DFT-PBEsol gives {Tb7Lu5}[Sc6Mg2](Al10Si2)O48:Ce a lattice parameter a of the host crystal of 12.196 angstrom.

VASP (PBE) predicts that Ce-doped {Ca10Lu1Y1}[Al3Sc3Mg2](Si12)O48 has a lattice parameter a of the host crystal of 12.152 angstrom, a luminescence energy of 2.416 eV and a vibrational linewidth at 300 K of 218 meV.